Task: estimate the HSE06 hybrid DFT result for a N–Ta defect pair (N$_\text{O}$–Ta$_\text{Hf}$) in hafnium oxide (HfO$_{2}$) (space group Pca2$_{1}$) (charge +1, spin 1/2, on the O site with 3 Hf at a mean 2.10 Å, about C1 symmetry, nucleus: O with 1 Ta at 2.07 Å and 2 Hf at 2.08 to 2.18 Å, 2.63 Å from the atom with the most spin) (remark: the electron may be partly the host's own).
Answer: oxygen-17 hyperfine interaction tensor eigenvalue closest to zero -1.12 MHz, ¹⁷O A-tensor eigenvalue of intermediate magnitude -1.36 MHz, principal component of A(¹⁷O) with the largest absolute value -19.8 MHz and core-polarization contribution to the ¹⁷O isotropic hyperfine coupling constant 4.93 MHz

Task: estimate the HSE06 hybrid DFT result for Zn on Al's site next to interstitial Cu in α-Al2O3 (space group R-3c) (charge +1, spin 1/2, about C1 symmetry, nucleus: O with 4 Al at 1.91 to 2.10 Å and 1 Cu at 1.97 Å, 1.97 Å from the atom with the most spin).
Answer: oxygen-17 hyperfine interaction tensor eigenvalue closest to zero -17.2 MHz, ¹⁷O A-tensor eigenvalue of intermediate magnitude -17.3 MHz, principal component of A(¹⁷O) with the largest absolute value -56.4 MHz and core-polarization contribution to the ¹⁷O isotropic hyperfine coupling constant 9.92 MHz